Calculated properties

Formula	System	Method	Remark	Adsorption-induced vacuum level shift ΔE_vac (relative to the surface without adsorbate) [eV]
amorphous SiO2 surface at a coverage of 4.1 OH per nm²	intact adsorbed Mo(C6H6)2, coverage 0.69 × 10¹⁴ cm⁻²	r²SCAN on r²SCAN+rVV10 geometries	one small patch, and a learned potential made the glass; the surface is metastable, as it has a lower form	-0.33
bare Si(100), with buckled dimers (p(2×2))	reacted HI (split into I (on Si) and H (on Si)), coverage 0.85 per nm²	r²SCAN on r²SCAN+rVV10 geometries	other products may be lower	0.03
hydroxylated α-Al2O3(0001) surface with 15.3 bridging OH groups per nm²	adsorbed product of the step O-H* + SiPh(OMe)3 → O-SiPh(OMe)2* + MeOH, coverage 0.73 × 10¹⁴ cm⁻²	r²SCAN on r²SCAN+rVV10 geometries	the product may have lower forms	-0.14
(0001) face of beta-Si3N4 bearing 6.0 NH2 and 6.0 NH species per square nanometre	intact adsorbed ZnMe2, coverage 0.67 × 10¹⁴ cm⁻²	r²SCAN on r²SCAN+rVV10 geometries	-	0.73
hydroxylated m-HfO2(-111) slab with 2.3 singly coordinated and 2.3 bridge-bonded OH groups per nm² of surface	adsorbed product of the step O-H* + SiPh(OMe)3 → O-SiPh(OMe)2* + MeOH, coverage 0.76 × 10¹⁴ cm⁻²	r²SCAN on r²SCAN+rVV10 geometries	the product may have lower forms	-0.34
amorphous InGaZnO4 with 6.9 OH per nm²	intact adsorbed ZrCl4, coverage 0.86 per nm²	r²SCAN on r²SCAN+rVV10 geometries	one small patch, and a learned potential made the glass; the surface is metastable, as it has a lower form; a bond of the surface opens	1.39